formula; symmetry; functional; remark; result
monoclinic AuCl₂INaRb₃; Pm; HSE06; doubtful; hole mass (harmonic mean over directions) 1.901 m_e
tetragonal ordered NaMgP₀.₅Sb₀.₅; P4mm; TASK; doubtful; hole mass (harmonic mean over directions) 0.570 m_e
monoclinic ordered Hg₀.₂₅Zn₀.₇₅S₀.₅Se₀.₅; Pm; PBEsol; -; "hole mass (harmonic mean over directions) 0.243 m_e; shear modulus (Hill average) 25.51 GPa; Young's modulus (Hill average) 67.83 GPa; Poisson's ratio (Hill average) 0.330; longitudinal speed of sound in a polycrystal 4.165 km/s"
HfZr3SSe7; P3m1; rVV10; doubtful: two programs disagree under rVV10; hole mass (harmonic mean over directions) 0.313 m_e
tetragonal ordered Ba₀.₅Sr₀.₅WO₄; I4̄m2; PBEsol; doubtful; hole mass (harmonic mean over directions) 2.390 m_e
Ge4S5O3; P1; r2SCAN+rVV10; doubtful; hole mass (harmonic mean over directions) 1.952 m_e
AgLiAl2Se4; I-4; PBEsol; doubtful; hole mass (harmonic mean over directions) 1.450 m_e
monoclinic InO₈Rh₂ScZn₂; C2/m; r2SCAN+rVV10; -; "hole mass (harmonic mean over directions) 1.772 m_e; energy of mixing from ScZnRhO4 and InZnRhO4 in the Imma structure 3.436 meV/atom"
La6IrO12; R-3; r2SCAN+D3(BJ)-ATM; -; "hole mass (harmonic mean over directions) 3.781 m_e; largest spin moment on one atom 1.397 μB"
orthorhombic ordered LuIn₀.₅Ga₀.₅N₂; Amm2; r2SCAN+D3(BJ)-ATM; -; hole mass (harmonic mean over directions) 1.167 m_e
tetragonal ordered Mg₀.₂Zn₀.₈O; I4/m; N12; -; hole mass (harmonic mean over directions) 0.999 m_e
tetragonal Ge₂PbSSeTe; I4mm; r²SCAN; -; hole mass (harmonic mean over directions) 0.101 m_e
W3MoSe4Te4; Pmm2; r²SCAN; doubtful; hole mass (harmonic mean over directions) 1.181 m_e
Ga2Si2O7; C2/m; PBEsol; -; "hole mass (harmonic mean over directions) 1.537 m_e; shear modulus (Hill average) 60.71 GPa; Young's modulus (Hill average) 164.2 GPa; Poisson's ratio (Hill average) 0.352; longitudinal speed of sound in a polycrystal 7.726 km/s"
monoclinic Mg₄PbS₂Se₂Te; Cm; PBEsol; -; "hole mass (harmonic mean over directions) 0.470 m_e; shear modulus (Hill average) 31.80 GPa; Young's modulus (Hill average) 80.01 GPa; highest zone-centre vibration of the computed cell 304.5 cm⁻¹; energy of mixing from PbMg4S3Se2 and PbMg4Te3Se2 in the C2/m structure 8.475 meV/atom; Poisson's ratio (Hill average) 0.258"
monoclinic ordered PbS₀.₄Te₀.₆; C2/m; PBEsol; doubtful: it relaxed to a cell whose proportions differ from the given one's by over 8%; "hole mass (harmonic mean over directions) 0.106 m_e; shear modulus (Hill average) 28.45 GPa; Young's modulus (Hill average) 71.78 GPa; Poisson's ratio (Hill average) 0.261; longitudinal speed of sound in a polycrystal 3.280 km/s"
rhombohedral ordered Mg₀.₂₅Zn₀.₇₅S₀.₅Te₀.₅; R3m; r²SCAN; -; hole mass (harmonic mean over directions) 0.354 m_e
monoclinic Cd₅MgS₄SeTe; Pm; r²SCAN; -; "hole mass (harmonic mean over directions) 0.454 m_e; highest zone-centre vibration of the computed cell 330.2 cm⁻¹; energy of mixing from Cd5MgS4Se2 and Cd5MgS4Te2 in the Pmm2 structure 0.645 meV/atom"
YAuO2; R-3m; SCAN+rVV10; doubtful; hole mass (harmonic mean over directions) 0.526 m_e
rhombohedral ordered Cd₀.₅Zn₀.₅S₀.₇₅Se₀.₂₅; R3m; SCAN+rVV10; -; hole mass (harmonic mean over directions) 0.356 m_e
tetragonal ordered ZnS₀.₄Se₀.₄Te₀.₂; I4̄m2; PBEsol; doubtful; hole mass (harmonic mean over directions) 0.276 m_e
monoclinic ordered Sn₀.₁Ge₀.₁Si₀.₈; Cm; r²SCAN; -; "hole mass (harmonic mean over directions) 0.204 m_e; highest zone-centre vibration of the computed cell 499.3 cm⁻¹; energy of mixing from GeSi4 and SnSi4 in the C2/m structure 5.548 meV/atom"
orthorhombic magnesium tantalate; Amm2; vdW-DF3-opt2; doubtful; hole mass (harmonic mean over directions) 3.075 m_e
orthorhombic Al₂STe₂; Imm2; WC; -; hole mass (harmonic mean over directions) 0.588 m_e
monoclinic ordered In₀.₂₅Ga₀.₅Al₀.₂₅Sb; Cm; r2SCAN+rVV10; -; hole mass (harmonic mean over directions) 0.088 m_e
rhombohedral CdH₆Pt; R3̄; LDA; -; hole mass (harmonic mean over directions) 0.381 m_e
cubic RhTeY; F4̄3m; r²SCAN; -; hole mass (harmonic mean over directions) 0.155 m_e
trigonal ordered Mg₀.₁₂₅Cd₀.₈₇₅S₀.₁₂₅Se₀.₈₇₅; P3m1; PBEsol; -; "hole mass (harmonic mean over directions) 0.253 m_e; shear modulus (Hill average) 15.10 GPa; Young's modulus (Hill average) 41.30 GPa; elastic constant C11 73.57 GPa; elastic constant C12 44.56 GPa"
tetragonal Br₄FeLi; I4̄; r²SCAN; -; "hole mass (harmonic mean over directions) 1.254 m_e; largest spin moment on one atom 3.868 μB"
Cs2Rb2AuBr3; Cmmm; r2SCAN+D4; doubtful; hole mass (harmonic mean over directions) 2.237 m_e
tetragonal Bi₂CsMg₄Sb; P4/mmm; r2SCAN+D3(BJ)-ATM; -; hole mass (harmonic mean over directions) 0.754 m_e
trigonal ordered Cd₀.₂₅Zn₀.₇₅S₀.₇₅Se₀.₂₅; P3m1; PBEsol; -; "hole mass (harmonic mean over directions) 0.332 m_e; shear modulus (Hill average) 27.19 GPa; Young's modulus (Hill average) 72.13 GPa; elastic constant C11 105.7 GPa; elastic constant C12 52.63 GPa"